| Crystal | Symmetry | Theory | Remark | Enthalpy of mixing ΔH$_{mix}$ from the F$\bar{4}$3m end members GaSb and GaBi [meV atom⁻¹] |
|---|---|---|---|---|
| BiGa$_4$Sb$_3$ | P$\bar{4}$3m, #215 | HSE06 | doubtful: it includes the strain energy of another functional's geometry | 5.699 |
| Ga2BiSb | P-4m2 | LAK | doubtful: it includes the strain energy of another functional's geometry | 6.941 |